DFT results

Y in place of Hf paired with a vacancy of O at the 180° domain wall on (010) in polar orthorhombic (Pca21) HfO2, with the tetragonal pattern kept and the polar layers in register, charge +1, defect at (0, 0, 0) and (-0.25, -0.25, 0.25) of the non-polar parent's cell, 3-fold O site, one defect per 53 Å² of wall; HSE06 on r2SCAN+rVV10 geometries (remark: not checked against measurements; the wall slides freely from some places; uncorrected for its images' field, which can attract the wall); domain-wall binding energy of the defect (positive = bound): 1.126 eV
substitutional Hf on the Al site at the 180° domain wall lying in the (21-30) plane of wurtzite AlN, IDB* kinked at intervals of 2½ cells, wall step carried by those kinks, +4% equibiaxial strain normal to P, charge +1, areal defect density on the wall of 1 per 83 Å²; LDA on r2SCAN+rVV10 geometries (remark: not checked against measurements; uncorrected for its images' field, which can attract the wall); domain-wall binding energy of the defect (positive = bound): 0.147 eV; defect energy offset between the two domains, magnitude: 0.000 eV
magnesium replacing hafnium paired with a vacancy of oxygen at the 180-degree domain wall on (010) in polar orthorhombic (Pca21) Hf$_{0.5}$Zr$_{0.5}$O$_2$, with the tetragonal pattern reversed and the polar layers in register, which is locally Pbca, cations ordered in planes that alternate along c, charge 0, defect at (0, 0, 0) and (0.25, -0.25, 0.25) of the non-polar parent's cell, 3-fold O site, one defect per 53 Å² of wall; r2SCAN+rVV10 (remark: not checked against measurements); domain-wall binding energy of the defect (positive = bound): 0.029 eV; defect energy offset between the two domains, magnitude: 0.001 eV
vacancy of oxygen at the 180-degree domain wall on (010) in polar orthorhombic (Pca21) Hf$_{0.5}$Zr$_{0.5}$O$_2$, with the tetragonal pattern reversed and the polar layers in register, which is locally Pbca, cations ordered in planes that alternate along c, at +1% biaxial strain across the polar axis, charge +2, defect at (0.25, 0.25, 0.25) of the non-polar parent's cell, 4-fold O site, one defect per 53 Å² of wall; r2SCAN+rVV10 (remark: not checked against measurements; uncorrected for its images' field, which can attract the wall); domain-wall binding energy of the defect (positive = bound): 0.001 eV; defect energy offset between the two domains, magnitude: 0.076 eV
substitutional H on the O site at the 180° domain wall lying in the (21-30) plane of wurtzite ZnO, IDB* model, kink interval 2½ cells, step mechanism: kink motion, charge: +1, wall area per defect: 89 Å²; HSE06 on r2SCAN+rVV10 geometries (remark: not checked against measurements; uncorrected for its images' field, which can attract the wall); domain-wall binding energy of the defect (positive = bound): 0.226 eV; defect energy offset between the two domains, magnitude: 0.004 eV
gadolinium replacing hafnium paired with a vacancy of oxygen at the 180-degree domain wall on (010) in polar orthorhombic (Pca21) Hf$_{0.5}$Zr$_{0.5}$O$_2$, charge state +1, 3-fold O site, defect positions (0, 0, 0) and (0.25, -0.25, 0.25) in the cell of the nonpolar parent phase, alternating cation layers along c, tetragonal pattern and polar-layer registry preserved, 1 defect/53 Å² of wall; HSE06 on r2SCAN+rVV10 geometries (remark: not checked against measurements; the wall slides freely from some places; the wall is held partway through a step, so it depends on the defects' spacing; uncorrected for its images' field, which can attract the wall); domain-wall binding energy of the defect (positive = bound): 0.516 eV
vacancy of oxygen at the 180-degree domain wall on (010) in polar orthorhombic (Pca21) HfO$_2$, 3-coordinate O site, defect at (0.25, 0.75, 0.25) of the nonpolar prototype cell, charge state +2, one per 53 Å² of a wall that preserves the tetragonal pattern and polar-layer registry; r2SCAN on r2SCAN+rVV10 geometries (remark: not checked against measurements; the wall slides freely from some places; the wall is held partway through a step, so it depends on the defects' spacing; uncorrected for its images' field, which can attract the wall); domain-wall binding energy of the defect (positive = bound): 0.522 eV
a proton bound to N at the 180° domain wall on (11-20) in wurtzite AlN, the armchair inversion boundary, charge +1, one defect per 107 Å² of wall; LDA on r2SCAN+rVV10 geometries (remark: not checked against measurements; the defect partly reverses its neighbours; uncorrected for its images' field, which can attract the wall); domain-wall binding energy of the defect (positive = bound): 0.486 eV; defect energy offset between the two domains, magnitude: 0.000 eV
a proton bound to O at the head-to-tail 90° domain wall on (011) in polar orthorhombic (Pca21) HfO2, a twin that exchanges b and c, by the operation (a,c,b), charge +1, defect at (0.25, 0.75, 0.75) of the non-polar parent's cell, 3-fold O site, one defect per 74 Å² of wall; r2SCAN+rVV10 (remark: not checked against measurements; the periodic cell distorts the wall's potential step; the wall slides freely from some places; the wall is held partway through a step, so it depends on the defects' spacing; uncorrected for its images' field, which can attract the wall); domain-wall binding energy of the defect (positive = bound): 0.294 eV
Si substituting for Hf at the 180° domain wall on (110) in ferroelectric orthorhombic (Pca2_1) Hf$_{0.5}$Zr$_{0.5}$O$_2$, with the tetragonal pattern reversed and the polar layers in register, cations ordered in planes that alternate along c, charge 0, defect at (0.5, 0.5, 0) of the non-polar parent's cell, one defect per 74 Å² of wall; r2SCAN+rVV10 (remark: not checked against measurements); domain-wall binding energy of the defect (positive = bound): 0.333 eV; defect energy offset between the two domains, magnitude: 0.000 eV
N in place of O at the 180° domain wall on (100) in polar orthorhombic (Pca21) HfO2, with the tetragonal pattern kept and the polar layers in register, charge -1, defect at (0.25, 0.75, 0.25) of the non-polar parent's cell, 3-fold O site, one defect per 51 Å² of wall; HSE06 on r2SCAN+rVV10 geometries (remark: not checked against measurements; the fixed cell favours places midway through a step; uncorrected for its images' field, which can attract the wall); domain-wall binding energy of the defect (positive = bound): 0.073 eV
vacancy of Pb paired with a vacancy of O at the 180° domain wall on (100) in tetragonal PbTiO3, with a and b clamped to SrTiO3, charge 0, defect at (0, 0, 0) and (-0.5, -0.5, 0) of the non-polar parent's cell, one defect per 65 Å² of wall; r2SCAN on r2SCAN+rVV10 geometries (remark: not checked against measurements; the defect partly reverses its neighbours); domain-wall binding energy of the defect (positive = bound): 0.438 eV; defect energy offset between the two domains, magnitude: 0.001 eV
Sc_Al–O_N pair at the 180° (10-10) domain wall in wurtzite AlN, IDB* inversion domain boundary, zigzag, net defect charge +1e, x, y, z = (0.333, 0.667, 0) and (0.667, 0.333, 0) in the nonpolar parent phase, one defect in every 93 Å² of boundary; PBEsol on r2SCAN+rVV10 geometries (remark: not checked against measurements; uncorrected for its images' field, which can attract the wall); domain-wall binding energy of the defect (positive = bound): 0.104 eV; defect energy offset between the two domains, magnitude: 0.000 eV
lanthanum replacing hafnium paired with a vacancy of oxygen at the 180-degree domain wall on (010) in polar orthorhombic (Pca21) HfO$_2$, X$_2$^- mode changes sign across the DW, polar layers unshifted (locally Pbca), q = +1, pair at (0, 0, 0) and (0.25, -0.25, 0.25) in the nonpolar reference cell, O_3c site, 1 pair/53 Å² of DW; HSE06 on r2SCAN+rVV10 geometries (remark: not checked against measurements; the defect's form is only metastable; uncorrected for its images' field, which can attract the wall); domain-wall binding energy of the defect (positive = bound): 0.063 eV; defect energy offset between the two domains, magnitude: 0.002 eV
N in place of O at the 180° domain wall on (010) in polar orthorhombic (Pca21) Hf0.5Zr0.5O2, with the tetragonal pattern reversed and the polar layers in register, which is locally Pbca, cations ordered in planes that alternate along c, charge -1, defect at (0.25, 0.25, 0.25) of the non-polar parent's cell, 4-fold O site, one defect per 53 Å² of wall; PBEsol on r2SCAN+rVV10 geometries (remark: not checked against measurements; uncorrected for its images' field, which can attract the wall); domain-wall binding energy of the defect (positive = bound): 0.010 eV; defect energy offset between the two domains, magnitude: 0.009 eV
C substituting for O at the 180° domain wall on (010) in ferroelectric orthorhombic (Pca2_1) Hf$_{0.5}$Zr$_{0.5}$O$_2$, with the tetragonal pattern reversed and the polar layers in register, which is locally Pbca, cations ordered in planes that alternate along c, charge -2, defect at (0.25, 0.75, 0.25) of the non-polar parent's cell, 3-fold O site, one defect per 53 Å² of wall; r2SCAN+rVV10 (remark: not checked against measurements; uncorrected for its images' field, which can attract the wall); domain-wall binding energy of the defect (positive = bound): 0.005 eV; defect energy offset between the two domains, magnitude: 0.001 eV
aluminum substituted for hafnium and complexed with one oxygen vacancy at the head-to-tail 90° (011) domain boundary in orthorhombic HfO$_2$ (space group Pca21), a twin that exchanges b and c, by the operation (a,c,b), charge +1, defect at (0, 0, 0) and (0.25, -0.25, -0.25) of the non-polar parent's cell, 3-fold O site, one defect per 74 Å² of wall; LDA on r2SCAN+rVV10 geometries (remark: not checked against measurements; the periodic cell distorts the wall's potential step; the wall slides freely from some places; uncorrected for its images' field, which can attract the wall); domain-wall binding energy of the defect (positive = bound): 0.810 eV
substitutional Li on the Al site at the 180° domain wall lying in the (10-10) plane of wurtzite AlN, zigzag-type IDB*, defect charge state -2, defect coverage of one per 93 Å² of wall; r2SCAN on r2SCAN+rVV10 geometries (remark: not checked against measurements; uncorrected for its images' field, which can attract the wall); domain-wall binding energy of the defect (positive = bound): 0.250 eV; defect energy offset between the two domains, magnitude: 0.000 eV
K-for-Pb substitution at the (100) 180° domain wall of tetragonal PbTiO$_3$, SrTiO$_3$-clamped a and b axes, net charge -1 on the defect, crystal coordinates (0, 0, 0) in the non-polar parent cell, defect density on the wall 1 per 65 Å²; LDA on r2SCAN+rVV10 geometries (remark: not checked against measurements; uncorrected for its images' field, which can attract the wall); domain-wall binding energy of the defect (positive = bound): 0.171 eV; defect energy offset between the two domains, magnitude: 0.001 eV
Mg substituting for Hf at the 180° domain wall on (010) in ferroelectric orthorhombic (Pca2_1) HfO$_2$, defect at (0, 0, 0) of the nonpolar prototype cell, charge state -2, one per 53 Å² of a Pbca-type wall that reverses the tetragonal pattern and keeps polar-layer registry; LDA on r2SCAN+rVV10 geometries (remark: not checked against measurements; uncorrected for its images' field, which can attract the wall); domain-wall binding energy of the defect (positive = bound): 0.036 eV; defect energy offset between the two domains, magnitude: 0.001 eV
Y in place of Hf paired with a vacancy of O at the 180° domain wall on (110) in polar orthorhombic (Pca21) Hf0.5Zr0.5O2, with the tetragonal pattern reversed and the polar layers in register, cations ordered in planes that alternate along c, charge +1, defect at (0, 0, 0) and (0.25, -0.25, -0.25) of the non-polar parent's cell, 3-fold O site, one defect per 74 Å² of wall; r2SCAN+rVV10 (remark: not checked against measurements; the defect changes its form as the wall passes; a layer can be half reversed, so the wall's places are only nominal; the wall slides freely from some places; the wall is held partway through a step, so it depends on the defects' spacing; uncorrected for its images' field, which can attract the wall); domain-wall binding energy of the defect (positive = bound): 0.692 eV
Nb substituting for Hf at the 180° domain wall on (100) in ferroelectric orthorhombic (Pca2_1) HfO$_2$, defect at (0, 0, 0) of the nonpolar prototype cell, charge state +1, one per 51 Å² of a wall that preserves the tetragonal pattern and polar-layer registry; r2SCAN on r2SCAN+rVV10 geometries (remark: not checked against measurements; the fixed cell favours places midway through a step; uncorrected for its images' field, which can attract the wall); domain-wall binding energy of the defect (positive = bound): 0.074 eV
Si substituting for Hf at the 180° domain wall on (100) in ferroelectric orthorhombic (Pca2_1) HfO$_2$, defect at (0.5, 0, 0.5) of the nonpolar prototype cell, charge state 0, one per 51 Å² of a wall that preserves the tetragonal pattern and polar-layer registry; r2SCAN on r2SCAN+rVV10 geometries (remark: not checked against measurements; the wall slides freely from some places; the fixed cell favours places midway through a step); domain-wall binding energy of the defect (positive = bound): 1.272 eV
Sc substituting for Ga paired with an N vacancy at the 180° domain wall on (10-10) in wurtzite GaN, IDB* inversion domain boundary, zigzag, net defect charge +1e, x, y, z = (0.333, 0.667, 0) and (-0.333, 0.333, 0) in the nonpolar parent phase, one defect in every 99 Å² of boundary; LDA on r2SCAN+rVV10 geometries (remark: not checked against measurements; uncorrected for its images' field, which can attract the wall); domain-wall binding energy of the defect (positive = bound): 0.410 eV; defect energy offset between the two domains, magnitude: 0.000 eV